Relaxed structures from a DFT study of a Si dangling bond (backed by three Si) near the interface of HfSiO4 on Si(001)

They can include metastable forms and reference structures, such as a clean host or a free molecule. Learned potentials proposed many of the starting structures, and made any amorphous part.

A reaction's end (FH5Hf19O89Si123), relaxed in r2SCAN:
237
Lattice="10.8885 0 0 0 10.8885 0 -1.2979 0.0441 32.6726" pbc="T T T"
O 9.242 1.441 0.149
O 1.216 3.932 0.097
O 3.597 6.847 0.064
Si 4.832 5.802 0.422
Si 0.248 5.224 0.455
Si 5.559 10.338 0.483
Si 8.111 2.527 0.636
Si 10.355 0.373 0.701
Si 2.542 7.941 0.72
Si 7.383 8.811 0.72
Si 2.301 2.895 0.773
Si 9.348 4.191 1.743
Si 6.465 1.304 1.784
Si 6.476 6.908 1.753
Si 3.85 4.192 1.912
Si 3.807 9.557 1.867
Si 9.2 9.626 1.94
Si 1.085 6.752 2.05
Si 1.045 1.431 2.061
Si 7.898 5.518 3.071
Si 5.187 2.739 3.174
Si 10.558 8.194 3.243
Si 2.451 0.016 3.254
Si 7.833 0.077 3.305
Si 10.57 2.852 3.305
Si 5.129 8.173 3.26
Si 2.49 5.459 3.382
Si 6.571 4.131 4.506
Si 3.802 1.413 4.584
Si 9.219 1.45 4.63
Si 9.183 6.835 4.572
Si 1.073 9.544 4.594
Si 6.485 9.556 4.624
Si 1.074 4.12 4.687
Si 3.819 6.855 4.688
Si 10.601 0.048 5.938
Si 5.211 5.459 5.945
Si 5.137 0.048 5.967
Si 2.437 2.733 5.99
Si 7.872 2.803 5.968
Si 10.571 5.508 5.965
Si 2.425 8.216 5.995
Si 7.854 8.191 5.966
Si 1.068 1.378 7.346
Si 6.512 1.416 7.306
Si 3.818 4.117 7.303
Si 9.236 4.139 7.347
Si 1.05 6.853 7.325
Si 9.24 9.567 7.293
Si 6.521 6.824 7.353
Si 3.783 9.582 7.352
Si 7.873 0.035 8.647
Si 2.436 5.482 8.645
Si 2.423 0.035 8.725
Si -0.293 2.759 8.694
Si 5.164 2.767 8.674
Si 7.883 5.48 8.727
Si -0.3 8.217 8.673
Si 5.145 8.199 8.699
Si 3.818 1.417 10.038
Si 9.207 1.386 10.032
Si 1.1 4.129 10.028
Si 3.763 6.832 10.047
Si 6.535 9.566 10.041
Si 6.503 4.109 10.071
Si 9.247 6.867 10.054
Si 1.055 9.542 10.064
Si -0.328 0.018 11.382
Si 5.176 0.051 11.39
Si 7.84 2.714 11.424
Si 2.486 2.794 11.391
Si -0.261 5.501 11.376
Si 5.131 5.484 11.411
Si 2.411 8.179 11.436
Si 7.879 8.205 11.428
Si 1.095 1.39 12.634
Si 9.239 4.127 12.666
Si 3.822 9.569 12.723
Si 3.821 4.133 12.833
Si 1.06 6.817 12.83
Si 6.486 6.842 12.768
Si 9.223 9.571 12.808
Si 6.48 1.367 12.852
Si -0.238 2.765 13.932
Si 2.43 0.05 14.008
Si 7.844 5.409 14.046
Si 5.159 8.255 14.144
Si 5.143 2.755 14.247
Si 2.458 5.484 14.209
Si -0.331 8.185 14.172
Si 7.84 10.875 14.217
Si 9.311 1.459 15.3
Si 1.046 4.042 15.424
Si 9.079 6.829 15.436
Si 1.142 9.575 15.409
Si 3.658 1.386 15.511
Si 6.595 4.082 15.581
Si 3.848 6.879 15.55
Si 6.514 9.502 15.688
Si -0.138 0.204 16.615
Si -0.51 5.306 16.586
Si 5.614 5.883 16.717
Si 8.349 2.974 16.801
Si 2.727 8.53 16.824
Si 4.887 10.791 16.826
Si 2.006 2.451 16.894
Si 7.312 7.549 16.888
O 9.351 4.21 17.258
O 0.89 1.282 17.389
O 3.84 9.64 17.529
H 9.967 10.343 17.627
O 0.314 6.186 17.672
O 5.348 0.817 18.113
O 8.193 2.045 18.104
H 5.24 5.531 18.109
O 2.063 8.207 18.287
O 2.373 2.986 18.376
O 7.617 7.537 18.502
Hf 0.569 7.164 19.315
O 3.135 0.634 19.619
Si 4.768 0.991 19.608
O -0.33 0.445 19.839
O 9.896 8.557 19.772
Hf 3.181 9.406 19.89
Hf 8.822 1.716 19.959
Hf 1.5 2.087 19.973
O 9.798 5.877 20.006
O -0.133 3.251 20.142
O 4.142 7.722 20.085
O 5.075 2.438 20.231
O 4.316 5.035 20.246
O 7.495 0.377 20.301
O 1.93 6.244 20.324
O 1.254 9.209 20.343
Hf 8.228 7.28 20.363
O 8.306 3.632 20.455
Si -0.246 9.836 20.509
O 5.185 10.526 20.471
Si 9.699 4.38 20.719
Si 3.502 6.36 20.731
Si 4.222 3.609 21.004
O 2.682 3.158 21.092
O 7.582 8.976 21.271
Si 6.606 10.35 21.439
O 7.029 6.213 21.653
O 1.371 0.935 21.885
O 9.319 1.651 22.109
O 3.155 9.744 22.051
O -0.644 9.894 22.07
O 9.95 4.721 22.294
O 3.609 6.56 22.312
O 9.278 7.348 22.348
O 4.887 3.869 22.494
O 5.72 9.23 22.606
Si 2.653 0.281 22.71
O 6.9 0.552 22.654
O 3.826 1.336 22.904
Si 8.006 1.65 23.125
Si 9.646 6.022 23.222
Hf 7.328 7.987 23.192
Hf -0.193 0.382 23.315
Hf 6.536 5.026 23.319
Hf 4.116 8.178 23.325
O 7.314 3.088 23.375
O 5.721 6.947 23.899
O 2.067 7.979 24.018
O 8.233 5.88 24.051
O 1.844 10.888 24.102
Hf 4.571 2.657 24.185
O 0.026 6.173 24.187
O 8.892 0.971 24.351
O 7.826 9.117 24.661
Si 1.333 6.802 24.879
O -0.24 9.996 24.948
O 5.66 1.27 25.009
O 5.606 4.366 25.158
O 2.431 5.643 25.198
O 3.965 9.189 25.172
O 3.007 3.091 25.312
Hf 1.743 9.413 25.723
Hf 8.859 10.289 25.791
Si 2.521 4.366 26.189
O 0.964 7.658 26.204
Si 5.903 1.07 26.57
Si 4.52 9.247 26.7
O 7.44 0.65 26.901
O -1.058 1.147 26.94
O 1.061 4.246 26.914
O 5.65 8.144 27.069
O 5.053 10.71 27.092
Hf 5.697 4.4 27.192
O 1.206 10.616 27.209
O 5.625 2.471 27.29
O 3.579 4.59 27.43
O 8.974 9.132 27.397
O 3.151 9.083 27.531
O 7.622 4.694 27.698
Si 0.207 0.757 27.813
O 1.126 1.996 28.395
O 5.193 6.111 28.64
Si 5.793 7.624 28.623
Hf 8.404 1.063 28.657
Hf 0.6 4.078 28.762
O 9.565 3.176 28.851
Si 8.654 4.568 28.932
Si 8.47 8.86 28.9
O -0.927 5.585 29.027
O 7.378 7.646 29.008
O 3.527 0.831 29.075
O -0.593 0.277 29.175
O 7.836 10.24 29.446
O 5.232 3.77 29.532
Si 2.297 1.682 29.587
O 1.629 5.709 29.596
O 4.884 8.53 29.583
Hf 3.672 5.029 29.69
Hf 3.353 9.765 29.683
O 7.155 2.022 29.764
O -1.092 8.486 29.822
O 2.396 3.298 29.891
O 1.615 8.773 29.933
O 7.719 4.492 30.278
Si 6.526 3.341 30.401
Hf 0.207 7.014 30.379
O 1.555 0.67 30.624
Hf 0.179 10.096 30.75
O 3.953 5.387 31.575
H 7.473 5.581 31.595
O 3.848 10.273 31.583
O -0.86 6.046 31.691
O 6.126 3.185 31.948
H 7.252 7.048 31.912
F 6.592 8.66 31.853
O 0.39 8.425 32.053
O -1.055 10.792 32.057
O 7.271 6.179 32.333
H 1.714 2.225 32.364

A reaction's end (FH5Hf19O89Si123), relaxed in r2SCAN:
237
Lattice="10.8885 0 0 0 10.8885 0 -1.2979 0.0441 32.6726" pbc="T T T"
O 1.197 3.95 0.069
O 3.596 6.817 0.084
O 9.343 1.535 0.196
Si 5.62 10.178 0.417
Si 0.243 5.234 0.467
Si 4.825 5.771 0.456
Si 8.107 2.509 0.639
Si 7.453 8.591 0.609
Si 10.355 0.356 0.7
Si 2.274 2.892 0.748
Si 2.555 7.93 0.733
Si 6.474 1.208 1.726
Si 9.312 4.197 1.748
Si 6.45 6.86 1.83
Si 3.842 4.145 1.909
Si 3.847 9.524 1.867
Si 9.177 9.573 1.881
Si 1.059 1.403 2.048
Si 1.102 6.733 2.065
Si 5.2 2.667 3.133
Si 7.885 5.487 3.121
Si 10.554 8.183 3.223
Si 2.478 10.882 3.242
Si 7.838 0.021 3.273
Si 10.579 2.84 3.282
Si 5.12 8.15 3.298
Si 2.503 5.428 3.388
Si 6.559 4.069 4.503
Si 3.816 1.386 4.58
Si 9.219 1.419 4.593
Si 9.193 6.826 4.576
Si 1.082 9.523 4.575
Si 6.497 9.532 4.63
Si 1.075 4.097 4.683
Si 3.82 6.82 4.707
Si 10.609 0.031 5.916
Si 5.215 5.418 5.946
Si 5.146 0.024 5.969
Si 2.444 2.709 5.981
Si 7.878 2.759 5.958
Si 10.575 5.488 5.963
Si 2.422 8.193 5.993
Si 7.862 8.171 5.974
Si 1.072 1.355 7.335
Si 6.519 1.389 7.31
Si 3.818 4.09 7.306
Si 9.237 4.112 7.335
Si 1.051 6.833 7.327
Si 6.527 6.795 7.349
Si 3.786 9.558 7.348
Si 9.249 9.554 7.287
Si 7.882 0.014 8.649
Si 2.44 5.463 8.645
Si 2.427 0.015 8.72
Si -0.287 2.738 8.686
Si 5.169 2.745 8.673
Si 7.889 5.455 8.723
Si -0.296 8.202 8.672
Si 5.15 8.174 8.694
Si 3.821 1.397 10.036
Si 9.213 1.37 10.03
Si 1.101 4.11 10.025
Si 3.768 6.814 10.047
Si 9.25 6.849 10.05
Si 6.539 9.544 10.037
Si 6.506 4.091 10.07
Si 1.059 9.525 10.063
Si 5.181 0.032 11.387
Si 7.846 2.699 11.422
Si 2.49 2.778 11.388
Si -0.256 5.486 11.374
Si 5.137 5.469 11.411
Si 2.416 8.164 11.434
Si 7.883 8.187 11.427
Si -0.322 10.892 11.382
Si 1.1 1.377 12.633
Si 9.242 4.115 12.665
Si 3.826 9.555 12.723
Si 6.484 1.352 12.849
Si 3.825 4.12 12.831
Si 1.064 6.804 12.829
Si 6.49 6.829 12.77
Si 9.227 9.556 12.806
Si -0.233 2.755 13.93
Si 2.436 0.04 14.007
Si 7.85 5.4 14.047
Si 5.164 8.245 14.146
Si 5.148 2.744 14.243
Si 2.464 5.474 14.208
Si -0.326 8.173 14.171
Si 7.845 10.863 14.216
Si 9.315 1.449 15.297
Si 1.049 4.036 15.421
Si 9.082 6.822 15.439
Si 1.147 9.566 15.408
Si 3.662 1.379 15.509
Si 6.598 4.074 15.579
Si 3.852 6.871 15.554
Si 6.516 9.495 15.692
Si -0.133 0.198 16.614
Si -0.505 5.3 16.588
Si 5.619 5.874 16.72
Si 8.352 2.968 16.795
Si 2.731 8.526 16.826
Si 4.891 10.791 16.83
Si 2.008 2.447 16.89
Si 7.315 7.544 16.892
O 9.356 4.201 17.256
O 0.894 1.277 17.386
O 3.842 9.64 17.535
H 9.975 10.338 17.629
O 0.317 6.178 17.679
O 5.347 0.823 18.116
O 8.192 2.039 18.098
H 5.245 5.52 18.111
O 2.066 8.207 18.29
O 2.373 2.988 18.371
O 7.617 7.54 18.508
Hf 0.569 7.167 19.316
O 3.137 0.645 19.623
Si 4.77 1.002 19.611
O -0.329 0.454 19.838
O 9.899 8.565 19.776
Hf 3.181 9.416 19.886
Hf 8.823 1.725 19.952
Hf 1.501 2.099 19.972
O 9.795 5.888 20.011
O -0.132 3.263 20.144
O 4.14 7.734 20.104
O 5.076 2.448 20.238
O 7.497 0.388 20.304
O 4.318 5.047 20.258
O 1.929 6.252 20.332
O 1.257 9.22 20.344
O 8.305 3.639 20.445
Hf 8.227 7.293 20.37
Si -0.244 9.846 20.509
O 5.188 10.538 20.475
Si 9.695 4.389 20.72
Si 3.499 6.369 20.744
Si 4.223 3.619 21.013
O 2.682 3.17 21.092
O 7.587 8.991 21.279
Si 6.608 10.366 21.444
O 7.027 6.228 21.663
O 1.371 0.951 21.884
O 9.319 1.668 22.105
O 3.156 9.764 22.053
O -0.641 9.908 22.072
O 9.936 4.729 22.297
O 3.604 6.567 22.326
O 9.278 7.362 22.355
O 4.881 3.882 22.508
O 5.726 9.249 22.61
Si 2.651 0.299 22.712
O 6.899 0.575 22.655
O 3.816 1.359 22.919
Si 8.004 1.679 23.117
Si 9.642 6.032 23.225
Hf 7.332 8.006 23.202
Hf -0.196 0.405 23.309
Hf 6.53 5.045 23.33
Hf 4.116 8.198 23.319
O 7.321 3.118 23.37
O 5.721 6.971 23.904
O 2.068 7.996 24.025
O 8.231 5.899 24.061
O 1.834 10.905 24.099
Hf 4.547 2.684 24.206
O 0.031 6.178 24.18
O 8.888 1.008 24.35
O 7.829 9.139 24.677
Si 1.323 6.823 24.883
O 5.643 1.298 25.022
O -0.252 10.034 24.954
O 3.969 9.235 25.145
O 5.6 4.383 25.174
O 2.424 5.673 25.222
O 2.985 3.12 25.337
Hf 1.738 9.435 25.718
Hf 8.848 10.342 25.784
Si 2.509 4.398 26.216
O 0.932 7.689 26.195
Si 5.89 1.099 26.584
Si 4.518 9.261 26.675
O 7.446 0.731 26.907
O -1.039 1.214 26.935
O 1.05 4.289 26.946
O 5.618 8.124 27.028
O 5.09 10.702 27.098
Hf 5.684 4.42 27.216
O 1.209 10.647 27.205
O 5.576 2.491 27.306
O 8.964 9.251 27.435
O 3.569 4.62 27.455
O 3.135 9.1 27.486
O 7.609 4.709 27.732
Si 0.215 0.788 27.811
O 1.129 2.026 28.403
Hf 8.437 1.156 28.634
Si 5.778 7.652 28.598
O 5.179 6.142 28.665
Hf 0.593 4.104 28.792
O 9.552 3.209 28.882
Si 8.449 8.912 28.917
Si 8.63 4.607 28.982
O 7.367 7.697 28.953
O 3.523 0.836 29.084
O -0.938 5.612 29.061
O -0.601 0.302 29.165
O 4.886 8.6 29.527
O 7.808 10.303 29.48
Si 2.3 1.7 29.593
O 5.236 3.804 29.552
O 7.187 2.102 29.741
Hf 3.672 5.047 29.722
O 1.604 5.721 29.658
Hf 3.308 9.763 29.657
O -1.13 8.518 29.844
O 2.402 3.314 29.905
O 1.556 8.765 29.878
O 7.706 4.571 30.327
Si 6.542 3.401 30.427
Hf 0.16 7.031 30.402
O 1.542 0.686 30.615
Hf 0.176 10.109 30.747
H 6.92 10.526 30.675
F 6.393 10.801 31.445
O 3.98 5.386 31.606
O 3.705 10.139 31.584
O -0.978 6.116 31.733
H 7.103 7.199 31.809
O 6.706 8.075 31.817
O 6.125 3.184 31.959
O -1.084 10.785 32.032
O 0.418 8.434 32.058
H 1.68 2.245 32.322

A reaction's end (FH3Hf19O88Si123), relaxed in r2SCAN:
234
Lattice="10.8885 0 0 0 10.8885 0 -1.2979 0.0441 32.6726" pbc="T T T"
O 9.249 1.432 0.14
O 1.208 3.939 0.065
O 3.602 6.824 0.075
Si 0.255 5.229 0.449
Si 4.829 5.774 0.431
Si 5.627 10.255 0.435
Si 8.108 2.506 0.628
Si 10.358 0.355 0.685
Si 2.286 2.886 0.742
Si 2.554 7.932 0.717
Si 7.439 8.654 0.651
Si 9.334 4.186 1.728
Si 6.481 1.246 1.757
Si 6.458 6.864 1.799
Si 3.844 9.54 1.844
Si 3.849 4.153 1.899
Si 9.206 9.574 1.888
Si 1.048 1.418 2.042
Si 1.109 6.731 2.054
Si 5.195 2.691 3.147
Si 7.897 5.487 3.092
Si 10.569 8.173 3.225
Si 2.471 10.89 3.227
Si 7.852 0.028 3.272
Si 10.585 2.851 3.285
Si 5.131 8.163 3.271
Si 2.51 5.433 3.379
Si 6.568 4.086 4.498
Si 3.811 1.39 4.573
Si 9.229 1.426 4.594
Si 9.197 6.82 4.566
Si 1.089 9.528 4.57
Si 6.503 9.537 4.62
Si 1.085 4.106 4.682
Si 3.83 6.832 4.688
Si 10.617 0.035 5.914
Si 5.222 5.432 5.938
Si 5.148 0.028 5.959
Si 2.447 2.713 5.979
Si 7.883 2.768 5.952
Si 10.581 5.492 5.96
Si 2.432 8.199 5.984
Si 7.867 8.171 5.963
Si 1.077 1.359 7.334
Si 6.521 1.395 7.301
Si 3.826 4.098 7.297
Si 9.243 4.116 7.332
Si 1.059 6.839 7.319
Si 6.533 6.802 7.345
Si 3.793 9.563 7.342
Si 9.254 9.556 7.279
Si 7.886 0.018 8.639
Si 2.446 5.468 8.638
Si 2.434 0.019 8.715
Si -0.283 2.741 8.683
Si 5.175 2.751 8.666
Si 7.895 5.459 8.718
Si -0.289 8.206 8.665
Si 5.156 8.18 8.69
Si 3.827 1.402 10.03
Si 9.217 1.372 10.025
Si 1.108 4.114 10.019
Si 3.773 6.818 10.041
Si 9.256 6.853 10.044
Si 6.545 9.55 10.032
Si 6.512 4.095 10.065
Si 1.065 9.529 10.058
Si 5.186 0.037 11.382
Si 7.85 2.702 11.417
Si 2.496 2.782 11.383
Si -0.25 5.489 11.369
Si 5.142 5.473 11.406
Si 2.422 8.167 11.43
Si 7.889 8.191 11.42
Si -0.317 10.896 11.377
Si 1.105 1.381 12.629
Si 9.248 4.118 12.66
Si 3.832 9.559 12.717
Si 6.489 1.356 12.845
Si 3.831 4.124 12.827
Si 1.07 6.806 12.824
Si 6.495 6.833 12.765
Si 9.232 9.559 12.801
Si -0.229 2.758 13.927
Si 2.442 0.043 14.003
Si 7.855 5.403 14.042
Si 5.169 8.248 14.142
Si 5.153 2.747 14.24
Si 2.469 5.477 14.204
Si -0.321 8.175 14.166
Si 7.849 10.866 14.211
Si 9.318 1.452 15.293
Si 1.054 4.039 15.418
Si 9.087 6.825 15.434
Si 1.152 9.568 15.402
Si 3.666 1.382 15.506
Si 6.603 4.077 15.575
Si 3.856 6.875 15.551
Si 6.521 9.498 15.687
Si -0.13 0.197 16.606
Si -0.5 5.304 16.585
Si 5.623 5.877 16.715
Si 8.358 2.969 16.794
Si 2.735 8.53 16.825
Si 4.895 10.793 16.826
Si 2.011 2.448 16.888
Si 7.32 7.547 16.89
O 9.361 4.204 17.251
O 0.897 1.277 17.374
O 3.847 9.642 17.527
H 9.98 10.337 17.622
O 0.321 6.185 17.674
O 5.351 0.824 18.112
O 8.2 2.042 18.097
H 5.25 5.521 18.106
O 2.066 8.214 18.286
O 2.372 2.987 18.37
O 7.623 7.541 18.503
Hf 0.571 7.171 19.315
O 3.14 0.647 19.618
Si 4.773 1.004 19.608
O -0.325 0.456 19.836
O 9.901 8.568 19.773
Hf 3.184 9.42 19.894
Hf 8.827 1.726 19.956
Hf 1.505 2.102 19.979
O 9.801 5.89 20.007
O -0.127 3.266 20.145
O 4.144 7.736 20.092
O 5.079 2.451 20.231
O 7.498 0.391 20.301
O 4.322 5.05 20.251
O 1.934 6.255 20.326
O 1.258 9.22 20.343
O 8.31 3.642 20.444
Hf 8.23 7.294 20.37
Si -0.242 9.848 20.509
O 5.189 10.54 20.473
Si 9.7 4.392 20.719
Si 3.505 6.373 20.737
Si 4.23 3.623 21.009
O 2.689 3.174 21.092
O 7.588 8.992 21.275
Si 6.609 10.367 21.443
O 7.033 6.228 21.657
O 1.376 0.952 21.884
O 9.323 1.667 22.104
O 3.158 9.764 22.053
O -0.639 9.91 22.071
O 9.942 4.734 22.295
O 3.609 6.573 22.317
O 9.283 7.364 22.35
O 4.89 3.884 22.501
O 5.726 9.25 22.608
Si 2.656 0.3 22.714
O 6.903 0.576 22.654
O 3.825 1.357 22.915
Si 8.01 1.675 23.121
Si 9.648 6.037 23.224
Hf 7.335 8.009 23.201
Hf -0.193 0.401 23.315
Hf 6.539 5.045 23.329
Hf 4.119 8.196 23.325
O 7.327 3.116 23.369
O 5.725 6.97 23.903
O 2.069 7.997 24.02
O 8.237 5.904 24.057
O 1.841 10.907 24.102
Hf 4.562 2.683 24.199
O 0.034 6.184 24.182
O 8.896 1.003 24.351
O 7.83 9.147 24.665
Si 1.333 6.822 24.881
O 5.661 1.301 25.017
O -0.244 10.027 24.953
O 5.611 4.384 25.168
O 2.433 5.669 25.213
O 3.965 9.22 25.158
O 2.998 3.116 25.326
Hf 1.736 9.436 25.724
Hf 8.855 10.33 25.797
Si 2.518 4.392 26.206
O 0.952 7.682 26.2
Si 5.9 1.096 26.58
Si 4.522 9.263 26.684
O 7.44 0.692 26.915
O -1.06 1.186 26.949
O 1.058 4.279 26.93
O 5.636 8.146 27.046
O 5.067 10.718 27.087
Hf 5.703 4.42 27.211
O 1.195 10.632 27.219
O 5.607 2.492 27.304
O 3.578 4.61 27.446
O 8.981 9.188 27.407
O 3.147 9.105 27.51
O 7.621 4.709 27.731
Si 0.202 0.782 27.819
O 1.13 2.019 28.394
O 5.187 6.138 28.643
Si 5.796 7.647 28.609
Hf 8.401 1.1 28.676
Hf 0.596 4.098 28.778
O 9.567 3.212 28.888
Si 8.464 8.896 28.903
Si 8.642 4.603 28.982
O 7.382 7.678 28.967
O 3.54 0.851 29.05
O -0.928 5.616 29.051
O -0.594 0.311 29.186
O 5.245 3.805 29.547
O 7.832 10.272 29.464
Si 2.312 1.698 29.571
O 1.617 5.719 29.637
O 4.891 8.57 29.556
Hf 3.344 9.781 29.65
Hf 3.678 5.047 29.697
O 7.171 2.079 29.786
O -1.092 8.513 29.819
O 2.405 3.31 29.893
O 1.611 8.775 29.917
O 7.72 4.557 30.326
Si 6.546 3.405 30.428
Hf 0.171 7.019 30.386
O 1.584 0.663 30.6
Hf 0.193 10.101 30.732
O 3.977 5.386 31.588
O 3.864 10.255 31.553
O -0.943 6.097 31.716
F 6.652 8.232 31.868
O 6.115 3.197 31.965
O -1.034 10.795 32.048
O 0.406 8.425 32.053
H 1.69 2.224 32.324

A reaction's end (FH5Hf19O89Si123), relaxed in HSE06:
237
Lattice="10.8885 0 0 0 10.8885 0 -1.2979 0.0441 32.6726" pbc="T T T"
O 1.164 3.928 0.13
O 3.584 6.825 0.112
O 9.388 1.573 0.251
Si 0.221 5.224 0.488
Si 4.81 5.778 0.475
Si 5.561 10.207 0.499
Si 8.108 2.504 0.642
Si 10.371 0.368 0.73
Si 2.523 7.921 0.749
Si 7.393 8.645 0.682
Si 2.26 2.887 0.784
Si 6.467 1.222 1.754
Si 9.287 4.201 1.763
Si 3.831 4.152 1.928
Si 6.431 6.864 1.854
Si 3.793 9.518 1.9
Si 9.171 9.588 1.894
Si 1.055 1.406 2.094
Si 1.076 6.728 2.082
Si 7.87 5.494 3.137
Si 5.193 2.681 3.154
Si 10.536 8.186 3.237
Si 7.83 0.03 3.29
Si 10.559 2.851 3.297
Si 5.1 8.154 3.313
Si 2.46 10.885 3.284
Si 2.488 5.433 3.401
Si 6.549 4.079 4.521
Si 3.812 1.393 4.598
Si 9.209 1.426 4.609
Si 9.178 6.83 4.589
Si 1.061 9.522 4.596
Si 6.484 9.537 4.639
Si 1.062 4.102 4.695
Si 3.802 6.825 4.721
Si 10.595 0.037 5.929
Si 5.139 0.029 5.981
Si 2.433 2.714 5.99
Si 7.866 2.765 5.97
Si 5.203 5.426 5.955
Si 10.564 5.494 5.971
Si 2.407 8.196 6.007
Si 7.849 8.177 5.982
Si 1.063 1.359 7.341
Si 6.51 1.394 7.319
Si 3.808 4.096 7.31
Si 9.228 4.117 7.341
Si 1.039 6.836 7.336
Si 9.237 9.559 7.293
Si 6.516 6.801 7.355
Si 3.776 9.563 7.353
Si 2.432 5.468 8.647
Si 2.419 0.02 8.721
Si 7.873 0.019 8.652
Si -0.295 2.743 8.686
Si 5.16 2.751 8.674
Si 7.88 5.46 8.724
Si -0.306 8.208 8.673
Si 5.141 8.18 8.694
Si 3.813 1.402 10.033
Si 9.207 1.375 10.028
Si 1.095 4.113 10.022
Si 3.76 6.819 10.044
Si 9.242 6.854 10.047
Si 6.532 9.549 10.034
Si 6.499 4.095 10.068
Si 1.052 9.53 10.06
Si 5.175 0.039 11.377
Si 7.84 2.703 11.415
Si 2.485 2.784 11.382
Si -0.262 5.49 11.363
Si 5.131 5.475 11.403
Si 2.411 8.169 11.427
Si 7.877 8.192 11.419
Si -0.328 10.898 11.375
Si 1.095 1.382 12.624
Si 9.238 4.12 12.652
Si 3.824 9.56 12.709
Si 6.478 1.356 12.838
Si 3.822 4.125 12.82
Si 1.06 6.805 12.815
Si 6.486 6.834 12.758
Si 9.221 9.561 12.794
Si -0.239 2.762 13.914
Si 2.438 0.046 13.99
Si 7.846 5.405 14.03
Si -0.329 8.175 14.149
Si 5.163 8.251 14.128
Si 5.147 2.751 14.228
Si 2.462 5.481 14.192
Si 7.836 10.865 14.2
Si 9.304 1.453 15.275
Si 1.047 4.042 15.401
Si 9.08 6.827 15.416
Si 1.147 9.565 15.378
Si 3.663 1.386 15.49
Si 3.854 6.88 15.531
Si 6.6 4.08 15.56
Si 6.511 9.495 15.675
Si -0.135 0.197 16.571
Si -0.505 5.308 16.563
Si 5.622 5.883 16.692
Si 8.353 2.973 16.777
Si 2.733 8.536 16.803
Si 4.889 10.796 16.814
Si 2.002 2.444 16.861
Si 7.319 7.547 16.875
O 9.356 4.207 17.219
O 0.897 1.27 17.325
O 3.836 9.652 17.512
H 9.984 10.342 17.598
O 0.305 6.184 17.661
O 5.347 0.82 18.103
O 8.202 2.061 18.09
H 5.239 5.522 18.079
O 2.354 2.976 18.347
O 2.071 8.213 18.263
O 7.634 7.54 18.486
Hf 0.585 7.17 19.292
O 3.154 0.657 19.619
Si 4.784 1.01 19.6
O -0.324 0.458 19.821
O 9.917 8.566 19.761
Hf 8.832 1.734 19.943
Hf 3.194 9.427 19.871
Hf 1.524 2.117 19.975
O 9.813 5.893 20.006
O -0.117 3.268 20.147
O 4.15 7.745 20.064
O 5.088 2.459 20.22
O 7.504 0.402 20.299
O 4.343 5.062 20.251
O 1.952 6.262 20.303
O 1.271 9.23 20.317
O 8.328 3.649 20.443
Hf 8.244 7.299 20.351
Si -0.228 9.851 20.488
O 5.201 10.55 20.467
Si 9.715 4.397 20.717
Si 3.518 6.387 20.718
Si 4.249 3.634 21.001
O 2.709 3.19 21.079
O 7.592 8.995 21.26
Si 6.622 10.373 21.433
O 7.055 6.24 21.66
O 1.387 0.963 21.873
O 3.17 9.776 22.042
O -0.617 9.915 22.048
O 9.33 1.667 22.096
O 9.958 4.743 22.29
O 3.621 6.607 22.294
O 9.292 7.37 22.34
O 4.905 3.889 22.496
O 6.919 0.573 22.649
O 5.739 9.255 22.602
Si 2.663 0.308 22.7
O 3.819 1.371 22.923
Si 8.021 1.676 23.112
Si 9.66 6.046 23.212
Hf 7.346 8.01 23.181
Hf -0.184 0.406 23.292
Hf 6.559 5.047 23.326
Hf 4.133 8.208 23.324
O 7.34 3.115 23.363
O 5.737 6.973 23.886
O 8.253 5.908 24.049
O 2.088 7.995 24.024
O 1.842 10.907 24.079
Hf 4.561 2.699 24.199
O 0.046 6.194 24.168
O 8.911 1.003 24.337
O 7.855 9.133 24.657
Si 1.338 6.827 24.879
O -0.235 10.038 24.936
O 5.656 1.318 25.016
O 5.624 4.39 25.167
O 2.431 5.676 25.225
O 3.959 9.227 25.174
O 3.007 3.135 25.335
Hf 1.735 9.445 25.701
Hf 8.863 10.326 25.775
Si 2.529 4.404 26.219
O 0.949 7.696 26.185
Si 5.911 1.108 26.571
Si 4.513 9.283 26.7
O 7.457 0.703 26.89
O -1.031 1.201 26.934
O 1.078 4.283 26.95
O 5.613 8.156 27.065
O 5.078 10.735 27.084
Hf 5.705 4.432 27.218
O 1.222 10.662 27.185
O 5.631 2.504 27.296
O 8.995 9.196 27.399
O 3.594 4.625 27.453
O 3.143 9.127 27.529
O 7.624 4.732 27.738
Si 0.228 0.789 27.808
O 1.141 2.022 28.409
Hf 8.447 1.155 28.622
Si 5.776 7.674 28.63
O 5.17 6.167 28.683
Hf 0.607 4.102 28.791
O 9.57 3.214 28.863
Si 8.478 8.905 28.887
Si 8.646 4.605 28.982
O 7.364 7.724 28.971
O 3.532 0.835 29.106
O -0.92 5.606 29.068
O -0.58 0.308 29.162
O 7.876 10.306 29.437
Si 2.302 1.693 29.602
O 5.263 3.822 29.554
O 4.888 8.622 29.569
O 7.198 2.104 29.728
Hf 3.685 5.043 29.741
O 1.614 5.712 29.664
Hf 3.286 9.764 29.667
O -1.111 8.509 29.832
O 2.408 3.303 29.912
O 1.561 8.767 29.917
O 7.738 4.552 30.328
Si 6.568 3.4 30.425
Hf 0.159 7.011 30.418
O 1.556 0.655 30.609
Hf 0.152 10.1 30.753
H 7.076 10.583 30.917
H 5.584 10.671 31.168
O 3.955 5.384 31.627
O 3.784 10.206 31.602
O 6.428 10.803 31.61
O -0.937 6.085 31.749
O 6.145 3.169 31.952
F 6.587 8.044 31.961
O 0.401 8.431 32.069
O -1.079 10.794 32.058
H 1.647 2.24 32.345
